Formula	System	Functional	Remark	Result
wurtzite-type AlN with boron substituted on 12.5% and gadolinium on 12.5% of the cation sites	stress-free, one quasi-random Al36B6Gd6N48 cell, single domain	r2SCAN+rVV10	this method missed its lab check	d33 8.7 pm/V; d31 -3.9 pm/V; d15 -5.5 pm/V; thin-film piezoelectric coefficient d33,f along c, substrate-clamped 5.42 pm/V
bare Co(0001) surface	I atom (bonded to 3 Co of the surface) of reacted EtI (split into C2H5 (on Co) and I (on Co)), coverage 1.19 per nm²	RPBE ΔSCF on r2SCAN+rVV10 geometries	not checked against measurements; other products may be lower	core-level I 3d5/2 binding-energy shift (relative to I bonded to C in gaseous EtI, after adding the adsorbate-free surface's work function) -1.85 eV
isolated neutral Fe–Fe atom pair	lowest electronic state found, head-on collision, by centre-of-mass energy	scalar-relativistic Hartree-Fock	not checked against measurements	minimum interatomic separation R$_{min}$ in a collision at 3000 eV 0.3601 angstrom
bare Ru(0001) surface	surface Ru atom (bonded to 9 Ru, and to Mo of the adsorbate; 0.1 Å above the adsorbate-free surface's top heavy atom; one of 2 alike) beside the adsorbed product of the step MoCl3* → MoCl2* + Cl* (earlier: MoCl5 dissociates at its bond to Cl, then the fragment gives Cl to the face), coverage 0.99 per nm²	PBEsol ΔSCF on r2SCAN+rVV10 geometries	its lab check passed, but had no case like this; the product may have lower forms	Ru 3d5/2 core-level binding energy (CLBE, Fermi-level reference, aligned to one measured peak) 279.88 eV; ΔE$_B$(Ru 3d5/2) relative to the substrate line -0.11 eV